Calculations on the reaction Si-O + CH3OH → Si-OCH3 + H-O of one molecule with one Si-O bond in amorphous Si2N2O network (one bond selected for low TS and product energies, r = 1.63 Å, CN(attacked Si) = 3 O + 1 N, CN(leaving O) = 2 Si, angle at the leaving atom 120°) with transition-state theory on r²SCAN+rVV10 (remark: not checked against measurements; a learned potential made the glass; the attacked bond doesn't fully break; no tunnelling or back reaction) yield a pre-exponential factor including the ZPE term at 25 °C (log10 of the value in s⁻¹) of 14.6, a log₁₀ of the elementary-step rate constant in s⁻¹ once the molecule has reached the bond, at 400 °C of 6.0, a log₁₀ of the pseudo-first-order rate constant per bond in s⁻¹, in equilibrium with gas at 1 bar and 400 °C of 0.6, a pre-exponential factor including the ZPE term at 400 °C (log10 of the value in s⁻¹) of 13.7, a log₁₀ of the elementary-step rate constant in s⁻¹ once the molecule has reached the bond, at 900 °C of 9.0 and a log₁₀ of the pseudo-first-order rate constant per bond in s⁻¹, in equilibrium with gas at 1 bar and 900 °C of 1.9. Calculations on the reaction H2O(g) → OH* + H* (dissociative adsorption) at the two atoms of one dimer (bare Si and bare Si) on otherwise H-covered 2×1 surface of 3C-SiC(001) (1.52 nm² surface cell) with r²SCAN+rVV10 yield a R(O-Si) in the transition-state geometry, new bond of 1.80 Å, a R(H-Si) in the transition-state geometry, new bond of 2.02 Å, a TS bond length of the O–H bond that is cleaved of 1.18 Å and a ν_i(TS), lower bound of 1064 cm^-1.